DFT results

At the derived from diffusion Monte Carlo on cohesion (with LDA's fixed nodes) and from the RPA on formation and cohesion (on r²SCAN's orbitals) level, Sr3B2S6 (C2/c) shows a cohesive-energy deficit in the random-phase approximation (RPA) of 0.24 eV/atom.
According to r2SCAN, a (110)-oriented Mg2RuO4 surface (P4122) has an E_surf of 1.42 J/m^2.